DFT results

Ba2ThMn2As4 in No. 166 / r2SCAN / volume 28.2 Å³/atom
Al$_3$PdLa$_3$Ge$_2$ in P-62m, #189 / PBEsol / resistivity at 300 K of a square wire 8 nm wide 106.1 μΩ cm
Ga$_2$InS$_3$ in Cm, #8 / r2SCAN / magnetic moment 0.00 μB/atom
Tc$_2$ZrSc in Fm-3m, #225 / r2SCAN / formation energy -0.22 eV/atom
KB$_5$C in Pnma, #62 / r²SCAN+rVV10 / volume 9.9 Å³/atom
InNaSe$_2$ in Fdd2, #43 / r²SCAN+rVV10 / bulk modulus 21 GPa
AgMg$_2$Sr$_2$P$_3$ in P6$_3$/mmc, #194 / r2SCAN / magnetic moment 0.00 μB/atom
KAs4O6Br in P6/mmm / HSE06 / calculated band gap 4.31 eV